Calculations on acid hydrolysis of the Si–C bond in the SiCN cluster model Si(NH₂)₃-CH₂SiH₃ by aqueous H₃O⁺ (3 added explicit waters, c(etchant) = 1 mol/L, along the associative path) with LC-ωPBE-D3(BJ)/SMD//B3LYP-D4 (remark: this method missed its lab check) yield a free energy of the product complex with respect to the isolated reactants at 25 °C of -165.6 kJ mol⁻¹.

With HSE06 on r2SCAN geometries, we obtain for an In atom (bonded to 5 O; to 6 O without the defect; 2.38 Å from the defect) at an O vacancy (charge +2; the missing O was bonded to 2 In and 1 Ga; nearest metals Ga at 2.0 Å, Ga at 2.4 Å, In at 2.4 Å, In at 3.0 Å and Ga at 3.0 Å) in amorphous In-Ga-Zn-O (In:Ga:Zn = 1:3:2) (remark: such values missed their lab check, which had only other elements; a learned potential made the glass; includes a lasting rearrangement of the glass) a ¹¹⁵In nuclear quadrupole coupling constant (C_Q) of -140 MHz.

Calculations on Ta(110) with a top layer of composition Ta0.75Co0.25 with RPBE (remark: the slab's magnetism may be an artefact; the added element's arrangement is assumed) yield a WF of 4.25 eV.

With RPBE on rescaled r2SCAN geometries, we obtain for a neutral vacancy on the Al sublattice (VAl) in nickel monoaluminide in Pm-3m (reconstructed configuration, one Ni moved to give V_Ni + Ni_Al, Al removed to a reservoir of the pure element) (remark: not checked against measurements) a ΔEf of 2.06 eV.

Calculations on a C substitutional on O (CO) in low quartz (silica) (spin magnetic moments of 2 and 1 μB in charge states 0 and -1, respectively) with HISS (remark: from an extrapolated curve; such barriers missed their lab check, and real ones can be far lower) yield a classical barrier for electron capture at charge state 0 (configuration-coordinate diagram) of 0.56 eV.

With HSE06 (partly with r2SCAN force constants) + T-matrix and Boltzmann transport, we obtain for a C substitutional on B (CB) in c-boron nitride (uncharged, spin moment 1 μB per defect, 1e20 defects per cm³, 300 K, single-mode relaxation time approximation) (remark: the same calculation in r2SCAN missed its lab check; leaves out scattering by the defect's spin or reorientation) a cut-off frequency below which phonon modes account for 50% of the lattice heat conduction of 8.6 THz and a cutoff phonon mean free path for 50% accumulation of κ_lat of 410 nm.

With binary-encounter-Bethe (BEB) theory on Hartree-Fock orbitals with an ωB97M-V threshold, we obtain for gaseous MoSCl (name: chlorosulfidomolybdenum) (remark: not checked against measurements; Hartree-Fock's electronic state may differ from DFT's) a ⟨σ_ion v⟩ for Maxwellian electrons at kT_e = 2 eV of 3.9e-16 m³/s, a ⟨σ_ion v⟩ for Maxwellian electrons at kT_e = 3 eV of 3e-15 m³/s, a ⟨σ_ion v⟩ for Maxwellian electrons at kT_e = 5 eV of 1.8e-14 m³/s and a ⟨σ_ion v⟩ for Maxwellian electrons at kT_e = 10 eV of 8.8e-14 m³/s.

Calculations on AsH₃ on the 0.5 ML threefold-O (2×1) precovered Mo(110) surface (0.89 intact molecules per nm²) with r2SCAN+rVV10 (remark: at best metastable, as a reacted form is lower in r2SCAN+rVV10) yield a q_ads (Bader, net) of 0.15 e and an adsorption-induced work function change of -0.64 eV.

Calculations on a substitutional Zn dopant next to O at an interstitial site (Zn_{Si}–Oᵢ) in silicon (charge -1, spin 1/2, about Cs symmetry, nucleus: Si with 1 O at 1.63 Å, 2 Si at 2.32 Å and 1 Zn at 2.48 Å, with the most spin) with DFT-HSE06 (remark: the isotropic part lacks core polarization) yield a ²⁹Si isotropic hyperfine coupling constant of -257 MHz and an anisotropic part b of the silicon-29 hyperfine interaction (where A∥ = a + 2b) of -36.4 MHz.

Calculations on the reaction Ge(OH)₃-OGe(OH)₃ + CH3COOH (aq, Ge-O cleavage, GeO₂ cluster model) (3 added explicit waters, c(etchant) = 1 mol/L, along the associative path) with ωB97M-V/SMD//B3LYP-D4 (remark: this method missed its lab check) yield a relative Gibbs energy of the pre-reactive complex (25 °C, separated reactants as zero) of 10.6 kJ mol⁻¹, a first transition-state free energy referenced to the reactants at infinite separation (germanium–oxygen bond formation, 25 °C) of 48.4 kJ mol⁻¹, a relative Gibbs energy of intermediate 1 (adduct, 25 °C, separated reactants = 0) of 29.3 kJ mol⁻¹, a G(TS2) − G(separated reactants) for H transfer at 25 °C of 35.3 kJ mol⁻¹, a ΔG of the second intermediate vs. separated reactants (adduct, 25 °C) of 30.9 kJ mol⁻¹ and a free energy of the third transition state (Ge-O bond breaking) with respect to the isolated reactants at 25 °C of 41.6 kJ mol⁻¹.

Calculations on an O atom (bonded to 1 Ga and 2 Zn at 1.83 to 1.95 Å) in amorphous Ga-Zn oxide (Ga:Zn = 1:1) (defect-free, quenched sample 2) with DFT-r2SCAN (remark: such values missed their lab check; a learned potential made the glass) yield an electric quadrupole coupling constant C_Q of the O-17 nucleus of 3.67 MHz and a quadrupolar asymmetry parameter ηQ of 0.61.

With HSE06 ΔSCF on r2SCAN geometries, we obtain for a Zn atom (neighbours O at 1.85, 1.92, 2.02 and 2.19 Å; nearest metal Zn at 2.76 Å; 2.3 Å from the defect) at an O vacancy (charge +2; the missing O was bonded to 2 In and 2 Zn; nearest metals In at 2.0 Å, Zn at 2.2 Å, Zn at 2.3 Å, Ga at 3.4 Å and Ga at 3.8 Å) in low-density a-InGaZnO₄ model with ρ = 5.24 g·cm⁻³ (remark: not checked against measurements; a learned potential made the glass; includes a lasting rearrangement of the glass; without the cell's charged background, about 0.2 eV higher per unit of positive charge) a Zn 2p core-level binding energy shift relative to the Zn average in the defect-free film of 0.86 eV.